Simulation summary

Within r2SCAN+rVV10, the reaction In(CH3)3(g) → In(CH3)2* + CH3* (dissociative adsorption; In(CH3)2 goes to the P atom and CH3 to the In atom) at two top atoms that face each other across a trough (bare In and bare P) on clean InP(110) surface (calculated in a cell of 1.47 square nanometers) (remark: not checked against measurements) is found to have a ΔE_ads of the pre-reaction complex (negative when bound) of -1.41 eV and a reaction energy relative to the separated reactants of -1.41 eV. The ligand transfer F* + BCl3 → Cl* + BFCl2, which hands Cl to a top Al atom (originally bonded to 2 O and 2 F; already with 1 Cl in place of as many F) on fluorinated α-Al2O3(0001) with 10.2×10¹⁴ F/cm² (simulation cell with a 1.37 nm² cross-section parallel to the surface) was studied in RPBE//r2SCAN+rVV10 (remark: not checked against measurements; the starting surface has a lower form), where its ΔE_ads before reaction (negative if bound) equals 0.43 eV, its ΔE (separated reactants → separated products) equals 0.91 eV, its energy of the adsorbed products relative to the separated reactants, before desorption equals 1.04 eV and its desorption energy (E_des) of the gas-phase product equals -0.14 eV. Within r2SCAN+rVV10, the reaction O-H* + AlMe2(OiPr) → O-AlMe(OiPr)* + CH4 (first ligand exchange) on hydroxylated w-ZnO(10-10) (3.0 terminal OH, 3.0 bridging OH and 3.0 H2O per nm²) (cell cross-section 1.34 nm² parallel to the surface) (remark: not checked against measurements) is found to have an adsorption energy of the reactant before it reacts (negative values mean binding) of -2.22 eV, an energy of the separated products relative to the separated reactants of -1.86 eV, a best-site reaction energy including product desorption, from separated reactants to separated products (best of the sites found) of -3.50 eV, an E(adsorbed products) − E(separated reactants), before desorption of -2.15 eV and an E_des of the gaseous product of 0.29 eV. The reaction AsH3(g) → AsH2* + H* (dissociative adsorption; AsH2 goes to the In atom and H to the As atom) at two bonded surface atoms (bare In and bare As) on clean InAs(110) surface (cell cross-section 1.57 nm² parallel to the surface) was studied in r2SCAN+rVV10 (remark: not checked against measurements), where its adsorption energy of the reactant before it reacts (negative values mean binding) equals -0.59 eV and its reaction energy relative to the separated reactants equals -0.69 eV. The etch step CHF3(g) → CHF2 (on 2 Ru) + F (on 1 Ru) (CHF3 breaking its C-F bond) on bare Ru(0001) (1.01 nm² cell) was studied in RPBE//r2SCAN+rVV10 (remark: not checked against measurements), where its ΔE_ads before reaction (negative if bound) equals 0.23 eV and its reaction energy from the separated reactants to the product equals 0.31 eV. The reaction Zn(C2H5)2(g) + NH2* → NH(ZnC2H5)* + C2H6(g) (exchange with a surface group; the two bonds swap partners) at a surface Ga atom on otherwise H-covered GaN(0001) (H on three top atoms in four, a neighbouring Ga bears H, 1.05 nm² cell) was studied in rev-vdW-DF2//r2SCAN+rVV10 (remark: not checked against measurements; the surface rearranged as it relaxed), where its adsorption energy of the reactant before it reacts (negative values mean binding) equals -0.47 eV, its energy of the separated products relative to the separated reactants equals -0.59 eV, its E(adsorbed products) − E(separated reactants), before desorption equals -0.97 eV and its E_des of the gaseous product equals 0.38 eV. The etch step ClF3(g) → ClF (near the surface, with no covalent bond to it) + F (on 1 As) + F (on 1 In) (ClF3 breaking its Cl-F bond) on clean (110) facet of In0.5Ga0.5As (computational cell spanning 1.46 nm² in the surface plane) was studied in r2SCAN+rVV10 (remark: not checked against measurements; the alloy is an ordered stand-in), where its ΔE_ads prior to reaction (< 0 when bound) equals -0.17 eV. The etch step (*N)2(*NH)Ge(NH2) + HCl(g) → (*N)2(*NH)GeCl + NH3(g) (HCl replacing NH2; Ge in place of the reacting Si atom) on β-Si3N4(0001) slab capped with 6.0 NH2/nm² and 6.0 NH/nm² (computational cell spanning 1.50 nm² in the surface plane) was studied in r2SCAN+rVV10 (remark: not checked against measurements; a proton is already shared or passed in the adsorbed state), where its ΔE_ads prior to reaction (< 0 when bound) equals -1.12 eV. The etch step NF3(g) → F (on 1 Si) + NF2 (on 1 Ge) (NF3 breaking its N-F bond) on bare p(2×2)-reconstructed Si0.5Ge0.5(100) with buckled dimers (computational cell spanning 1.22 nm² in the surface plane) was studied in r2SCAN+rVV10 (remark: not checked against measurements; one random arrangement of the alloy), where its ΔE_ads prior to reaction (< 0 when bound) equals -0.28 eV and its reaction energy from separated reactants to product equals -4.12 eV. The reaction La-O-H* + Ti(OMe)4 → La-O-Ti(OMe)3* + MeOH (next cycle's ligand exchange; following O-H* + LaCp3 → O-La(C5H5)2* + CpH and then O-La(C5H5)2* + H2O → O-La(C5H5)(OH)* + CpH and then O-La(C5H5)(OH)* + H2O → O-La(OH)2* + CpH; the grafted La is bonded to two O and two OH of the surface) on SiO2(101) (α-cristobalite, 4.9 single silanols/nm²) (calculated in a cell of 1.63 square nanometers) was studied in HSE06-D3(BJ)//r2SCAN+rVV10 (remark: not checked against measurements; the starting surface has a lower form), where its ΔE_ads of the pre-reaction complex (negative when bound) equals -2.29 eV, its reaction energy with reactants and products at infinite separation equals -1.21 eV, its final-state energy with the by-product desorbed, referenced to the isolated reactants (best site found) equals -1.35 eV, its energy of reaction with all products still adsorbed, relative to the isolated reactants equals -1.82 eV and its desorption energy E_des of the gaseous product equals 0.61 eV. The reaction OH* + NH3 → NH2* + H2O (surface group's replacement) on OH-terminated β-Ga2O3(010) with 5.8 terminal OH/nm² plus 5.8 bridging OH/nm² (cell cross-section 1.37 nm² parallel to the surface) was studied in r2SCAN+rVV10 (remark: not checked against measurements), where its adsorption energy of the reactant before it reacts (negative values mean binding) equals -1.20 eV, its energy of the separated products relative to the separated reactants equals 0.31 eV, its E(adsorbed products) − E(separated reactants), before desorption equals -0.31 eV and its E_des of the gaseous product equals 0.62 eV. Within RPBE//r2SCAN+rVV10, the reaction O-Si(OEt)3* + H2O → O-Si(OH)(OEt)2* + EtOH (co-reactant's ligand exchange; following O-H* + Si(OEt)4 → O-Si(OEt)3* + EtOH; the grafted Si is bonded to two O of the surface) on hydroxylated monoclinic-phase HfO2 (-111), OH site density 2.3 per nm² terminal plus 2.3 per nm² bridging (cell cross-section 1.31 nm² parallel to the surface) (remark: not checked against measurements) is found to have an adsorption energy of the reactant before it reacts (negative values mean binding) of -0.62 eV and a best-site reaction energy including product desorption, from separated reactants to separated products (best of the sites found) of -0.23 eV. The reaction BCl3 → BCl2* + Cl* (dissociative adsorption) on bare Co(0001) (0.84 nm² cell) was studied in rev-vdW-DF2//r2SCAN+rVV10 (remark: not checked against measurements), where its adsorption energy of the reactant before it reacts (negative values mean binding) equals -1.25 eV and its reaction energy relative to the separated reactants equals -1.75 eV. The reaction CH3Cl(g) → CH3* + Cl* (dissociative adsorption) at two neighbouring atoms of a step's edge (bare C and bare C) on 4H-polytype SiC, (0001) surface with bilayer steps, remaining dangling bonds terminated by H (cell cross-section 2.62 nm² parallel to the surface) was studied in RPBE//r2SCAN+rVV10 (remark: not checked against measurements; its electronic state is in doubt), where its adsorption energy of the reactant before it reacts (negative values mean binding) equals 0.14 eV. The reaction O-H* + Sn(NMe2)4 → O-Sn(NMe2)3* + HNMe2 (first ligand exchange) on Si(100)-(2×1), with one OH and one H on each dimer, and every OH on the same side of the row (1.18 nm² cell) was studied in RPBE//r2SCAN+rVV10 (remark: not checked against measurements), where its adsorption energy of the reactant before it reacts (negative values mean binding) equals 0.24 eV, its energy of the separated products relative to the separated reactants equals -0.52 eV, its E(adsorbed products) − E(separated reactants), before desorption equals 0.09 eV and its E_des of the gaseous product equals -0.61 eV. Within RPBE//r2SCAN+rVV10, the reaction H2O(g) + H* → OH* + H2(g) (exchange with a surface group; the molecule's H atom bonds to the surface group's H atom, and the rest of the molecule stays on the surface) at a surface In atom on otherwise clean InN(10-10) (1.61 nm² cell) (remark: not checked against measurements) is found to have an adsorption energy of the reactant before it reacts (negative values mean binding) of -0.42 eV, an energy of the separated products relative to the separated reactants of -0.12 eV, an E(adsorbed products) − E(separated reactants), before desorption of -0.09 eV and an E_des of the gaseous product of -0.03 eV. The etch step NF3(g) → 2 F (each on 3 Ni) + NF (on 3 Ni) (NF3 breaking its N-F bond) on clean Ni(111) (simulation cell with a 0.83 nm² cross-section parallel to the surface) was studied in r2SCAN+rVV10 (remark: not checked against measurements), where its ΔE_ads before reaction (negative if bound) equals -0.44 eV and its reaction energy from the separated reactants to the product equals -6.03 eV. The etch step *Ge + *OH + HBr(g) → *Ge-Br + H2O(g) (HBr turning OH into H2O; once the site has reacted with 1 HBr) on pristine (110) facet of rutile-phase GeO2 (computational cell spanning 1.07 nm² in the surface plane) was studied in rev-vdW-DF2//r2SCAN+rVV10 (remark: not checked against measurements; sensitive to the slab's thickness), where its ΔE_ads prior to reaction (< 0 when bound) equals -0.54 eV, its ΔE_rxn with reactants and products at infinite separation equals 1.34 eV, its ΔE on going from isolated reactants to isolated products at the preferred site among those tested equals 0.62 eV and its reaction energy ΔEr (free reactants to adsorbed products, desorption excluded) equals -0.65 eV. Within HSE06-D3(BJ)//r2SCAN+rVV10, the reaction Ga(CH3)3(g) → Ga(CH3)2* + CH3* (dissociative adsorption; Ga(CH3)2 goes to the N atom and CH3 to the Ga atom) at two bonded surface atoms (bare Ga and bare N) on clean In0.25Ga0.75N(10-10) surface (cell cross-section 1.39 nm² parallel to the surface) (remark: not checked against measurements; one random arrangement of the alloy) is found to have an adsorption energy of the reactant before it reacts (negative values mean binding) of -1.93 eV and a reaction energy relative to the separated reactants of -2.68 eV. Within RPBE//r2SCAN+rVV10, the etch step NF3(g) → F (on 1 Mg) + NF2 (on 3 Mg and 1 O), with the surface's O-Mg and Mg-O parted (NF3 breaking its N-F bond) on clean (100) facet of MgO (computational cell spanning 1.41 nm² in the surface plane) (remark: not checked against measurements) is found to have a ΔE_ads prior to reaction (< 0 when bound) of 0.15 eV and a reaction energy from separated reactants to product of -0.15 eV. Within HSE06-D3(BJ)//r2SCAN+rVV10, the reaction InCH3(g) + NH2* → NH(InH(CH3))* (insertion in a surface bond) at a surface Al atom on (0001) surface of AlN, hydrogen-terminated away from the reaction site (0.75 ML H coverage, H on an adjacent Al, 1.00 nm² surface cell) (remark: not checked against measurements; the surface rearranged as it relaxed) is found to have an adsorption energy of the reactant before it reacts (negative values mean binding) of -2.68 eV and a reaction energy relative to the separated reactants of -1.51 eV. The reaction O-H* + Sn(OtBu)4 → O-Sn(OtBu)3* + tBuOH (first ligand exchange) on hydroxylated rutile SnO2(110), with 4.7 terminal OH and 4.7 bridging OH per nm² (1.29 nm² cell) was studied in rev-vdW-DF2//r2SCAN+rVV10 (remark: not checked against measurements; crowded by its periodic images; sensitive to the slab's thickness), where its adsorption energy of the reactant before it reacts (negative values mean binding) equals -0.84 eV. Within RPBE//r2SCAN+rVV10, the ligand transfer F* + AlCl(CH3)2 → CH3* + AlFCl(CH3), which hands CH3 to a top In atom (originally bonded to 6 F; already with 1 CH3 in place of as many F) on InF3(01-12) surface (simulation cell with a 1.17 nm² cross-section parallel to the surface) (remark: not checked against measurements) is found to have a ΔE_ads before reaction (negative if bound) of -1.20 eV and an E_rxn for the most stable form of the surface found, isolated reactants to isolated products of 0.24 eV. Within rev-vdW-DF2//r2SCAN+rVV10, the ligand transfer F* + Sn(acac)2 → acac* + SnF(acac), which hands acac to a top Al atom (originally bonded to 6 F) on α-AlF3(01-12) at its sixfold site (1.92 nm² cell) (remark: not checked against measurements) is found to have a ΔE_ads before reaction (negative if bound) of -1.27 eV, an energy of the adsorbed products relative to the separated reactants, before desorption of -3.30 eV and an E_rxn for the most stable form of the surface found, isolated reactants to isolated products of -1.31 eV.